Calculated properties

The (11-20) surface of Ga3Al2P3Sb2 (R3m) (8.1 Å film) was studied in r2SCAN meta-GGA, where its surface energy per unit area equals 0.61 J/m².